Calculated properties

Formula, Symmetry, Theory, Remark, Result
LiDyGe, P-62m, r²SCAN with spin–orbit coupling, "The undoped crystal's own electrons and holes change the coefficient by 10 μV/K or more up to 10²⁰ per cm³ at 300 K, up to 10²⁰ at 600 K and up to 10²¹ at 900 K, and the second set's often at heavier doping and lower temperature too. Those values, of which some even have their sign reversed, hang on the overlap, and on giving electrons and holes the same relaxation time. r2SCAN can close a real gap. In the DFT code and without spin-orbit coupling, HSE06 gives these bands no gap", "intrinsic charge-carrier density (ni, 300 K) 3.8e+19 per cm³; intrinsic charge-carrier density (ni, 600 K) 7.6e+19 per cm³; intrinsic charge-carrier density (ni, 900 K) 1.3e+20 per cm³"
AgZnInTe3, Cm, HSE06 with spin–orbit coupling, -, "intrinsic charge-carrier density (ni, 600 K) 1.8e+15 per cm³; intrinsic charge-carrier density (ni, 900 K) 7e+16 per cm³"
AgAuAl2O4, #187, r²SCAN with spin–orbit coupling, "The undoped crystal's own electrons and holes change the coefficient by 10 μV/K or more up to 10¹⁸ per cm³ at 600 K and up to 10¹⁹ at 900 K, and the second set's often at heavier doping and lower temperature too. Those values hang on the gap, and on giving electrons and holes the same relaxation time. r2SCAN usually makes a gap too narrow. HSE06 gives these bands a gap of 1.36 eV", "intrinsic charge-carrier density (ni, 600 K) 2.9e+17 per cm³; intrinsic charge-carrier density (ni, 900 K) 4.5e+18 per cm³"
MgGaAlTe4, #82, r²SCAN with spin–orbit coupling, -, "intrinsic charge-carrier density (ni, 900 K) 5.8e+15 per cm³"
CaLa2Ta2N6, #139, HSE06 with spin–orbit coupling, -, "intrinsic charge-carrier density (ni, 600 K) 3.2e+16 per cm³; intrinsic charge-carrier density (ni, 900 K) 7.6e+17 per cm³"
1T-ZrSe2, #164, HSE06 with spin–orbit coupling, -, "intrinsic charge-carrier density (ni, 600 K) 4e+16 per cm³; intrinsic charge-carrier density (ni, 900 K) 1.1e+18 per cm³"
Cu2SnTe3, Imm2, r²SCAN with spin–orbit coupling, "The undoped crystal's own electrons and holes change the coefficient by 10 μV/K or more up to 10²⁰ per cm³ at 300 K, up to 10²⁰ at 600 K and up to 10²¹ at 900 K, and the second set's often at heavier doping and lower temperature too. Those values, of which some even have their sign reversed, hang on the overlap, and on giving electrons and holes the same relaxation time. r2SCAN can close a real gap. HSE06 gives these bands no gap", "intrinsic charge-carrier density (ni, 300 K) 1.1e+20 per cm³; intrinsic charge-carrier density (ni, 600 K) 1.4e+20 per cm³; intrinsic charge-carrier density (ni, 900 K) 1.9e+20 per cm³"
Ag2InGaS4, #82, r²SCAN with spin–orbit coupling, "The undoped crystal's own electrons and holes change the coefficient by 10 μV/K or more up to 10¹⁸ per cm³ at 900 K, and the second set's often at heavier doping and lower temperature too. Those values hang on the gap, and on giving electrons and holes the same relaxation time. r2SCAN usually makes a gap too narrow. HSE06 gives these bands a gap of 1.83 eV", "intrinsic charge-carrier density (ni, 600 K) 4.3e+14 per cm³; intrinsic charge-carrier density (ni, 900 K) 4.2e+16 per cm³"
delta′-NbN, -, r²SCAN with spin–orbit coupling, "The undoped crystal's own electrons and holes change the coefficient by 10 μV/K or more up to 10²¹ per cm³ at 300 K, up to 10²¹ at 600 K and up to 10²¹ at 900 K, and the second set's often at heavier doping and lower temperature too. Those values hang on the overlap, and on giving electrons and holes the same relaxation time. r2SCAN can close a real gap. HSE06 gives these bands no gap", "intrinsic charge-carrier density (ni, 300 K) 2.8e+21 per cm³; intrinsic charge-carrier density (ni, 600 K) 2.8e+21 per cm³; intrinsic charge-carrier density (ni, 900 K) 2.9e+21 per cm³"
Ge2As2Te5, #164, r²SCAN with spin–orbit coupling, "The undoped crystal's own electrons and holes change the coefficient by 10 μV/K or more up to 10¹⁸ per cm³ at 300 K, up to 10¹⁹ at 600 K and up to 10²⁰ at 900 K, and the second set's often at heavier doping and lower temperature too. Those values hang on the gap, and on giving electrons and holes the same relaxation time. r2SCAN usually makes a gap too narrow. HSE06 gives these bands a gap of 0.37 eV", "intrinsic charge-carrier density (ni, 300 K) 3e+17 per cm³; intrinsic charge-carrier density (ni, 600 K) 9.2e+18 per cm³; intrinsic charge-carrier density (ni, 900 K) 4.4e+19 per cm³"
anti-Ruddlesden-Popper Sr4Sb2O, #139, r²SCAN with spin–orbit coupling, -, "intrinsic charge-carrier density (ni, 600 K) 3.5e+14 per cm³; intrinsic charge-carrier density (ni, 900 K) 3.1e+16 per cm³"
GeSb2Se4, #160, HSE06 with spin–orbit coupling, -, "intrinsic charge-carrier density (ni, 300 K) 8.2e+17 per cm³; intrinsic charge-carrier density (ni, 600 K) 6.3e+18 per cm³; intrinsic charge-carrier density (ni, 900 K) 2e+19 per cm³"
SrCa3Ge2, Pmc21, r²SCAN with spin–orbit coupling, "The undoped crystal's own electrons and holes change the coefficient by 10 μV/K or more up to 10¹⁸ per cm³ at 600 K and up to 10¹⁹ at 900 K, and the second set's often at heavier doping and lower temperature too. Those values, of which some even have their sign reversed, hang on the gap, and on giving electrons and holes the same relaxation time. r2SCAN usually makes a gap too narrow. HSE06 gives these bands a gap of 0.81 eV", "intrinsic charge-carrier density (ni, 600 K) 6.3e+16 per cm³; intrinsic charge-carrier density (ni, 900 K) 1.5e+18 per cm³"
Cu2GaAlS4, #121, r²SCAN with spin–orbit coupling, -, "intrinsic charge-carrier density (ni, 900 K) 2.3e+16 per cm³"
LaAs2P, #6, HSE06 with spin–orbit coupling, -, "intrinsic charge-carrier density (ni, 300 K) 2.8e+18 per cm³; intrinsic charge-carrier density (ni, 600 K) 1.3e+19 per cm³; intrinsic charge-carrier density (ni, 900 K) 3.6e+19 per cm³"
SrAg2GeSeS3, P1, r²SCAN with spin–orbit coupling, "The undoped crystal's own electrons and holes change the coefficient by 10 μV/K or more up to 10¹⁸ per cm³ at 900 K, and the second set's often at heavier doping and lower temperature too. Those values hang on the gap, and on giving electrons and holes the same relaxation time. r2SCAN usually makes a gap too narrow. HSE06 gives these bands a gap of 1.25 eV", "intrinsic charge-carrier density (ni, 600 K) 1.7e+16 per cm³; intrinsic charge-carrier density (ni, 900 K) 3.7e+17 per cm³"
Ta2PdS6, #12, r²SCAN with spin–orbit coupling, "The undoped crystal's own electrons and holes change the coefficient by 10 μV/K or more up to 10²⁰ per cm³ at 300 K, up to 10²⁰ at 600 K and up to 10²⁰ at 900 K, and the second set's often at heavier doping and lower temperature too. Those values, of which some even have their sign reversed, hang on the overlap, and on giving electrons and holes the same relaxation time. r2SCAN can close a real gap. HSE06 gives these bands a gap of 0.32 eV", "intrinsic charge-carrier density (ni, 300 K) 6e+19 per cm³; intrinsic charge-carrier density (ni, 600 K) 1.2e+20 per cm³; intrinsic charge-carrier density (ni, 900 K) 1.9e+20 per cm³"
CaTe2, #140, HSE06 with spin–orbit coupling, -, "intrinsic charge-carrier density (ni, 300 K) 2.9e+14 per cm³; intrinsic charge-carrier density (ni, 600 K) 2.8e+17 per cm³; intrinsic charge-carrier density (ni, 900 K) 3.6e+18 per cm³"
BaSn2O3, C2/c, r²SCAN with spin–orbit coupling, -, "intrinsic charge-carrier density (ni, 900 K) 4.6e+16 per cm³"
pyrite-type SiAs2, -, HSE06 with spin–orbit coupling, -, "intrinsic charge-carrier density (ni, 300 K) 7.9e+20 per cm³; intrinsic charge-carrier density (ni, 600 K) 8.1e+20 per cm³; intrinsic charge-carrier density (ni, 900 K) 8.4e+20 per cm³"
SrSnTe2, P4/mmm, r²SCAN with spin–orbit coupling, "The undoped crystal's own electrons and holes change the coefficient by 10 μV/K or more up to 10¹⁸ per cm³ at 600 K and up to 10¹⁹ at 900 K, and the second set's often at heavier doping and lower temperature too. Those values hang on the gap, and on giving electrons and holes the same relaxation time. r2SCAN usually makes a gap too narrow. HSE06 gives these bands a gap of 0.50 eV", "intrinsic charge-carrier density (ni, 300 K) 2.1e+15 per cm³; intrinsic charge-carrier density (ni, 600 K) 2.2e+17 per cm³; intrinsic charge-carrier density (ni, 900 K) 2e+18 per cm³"
CdP2, #98, HSE06 with spin–orbit coupling, -, "intrinsic charge-carrier density (ni, 900 K) 1.1e+16 per cm³"
IrBiAs, #14, r²SCAN with spin–orbit coupling, "The undoped crystal's own electrons and holes change the coefficient by 10 μV/K or more up to 10¹⁸ per cm³ at 300 K, up to 10²⁰ at 600 K and up to 10²⁰ at 900 K, and the second set's often at heavier doping and lower temperature too. Those values hang on the gap, and on giving electrons and holes the same relaxation time. r2SCAN usually makes a gap too narrow. HSE06 gives these bands a gap of 0.35 eV", "intrinsic charge-carrier density (ni, 300 K) 1.1e+18 per cm³; intrinsic charge-carrier density (ni, 600 K) 1.3e+19 per cm³; intrinsic charge-carrier density (ni, 900 K) 4.4e+19 per cm³"
half-Heusler HfIrBi, #216, r²SCAN with spin–orbit coupling, "The undoped crystal's own electrons and holes change the coefficient by 10 μV/K or more up to 10¹⁹ per cm³ at 300 K, up to 10²⁰ at 600 K and up to 10²⁰ at 900 K, and the second set's often at heavier doping and lower temperature too. Those values, of which some even have their sign reversed, hang on the gap, and on giving electrons and holes the same relaxation time. HSE06 gives these bands no gap", "intrinsic charge-carrier density (ni, 300 K) 3.7e+18 per cm³; intrinsic charge-carrier density (ni, 600 K) 1.2e+19 per cm³; intrinsic charge-carrier density (ni, 900 K) 2.7e+19 per cm³"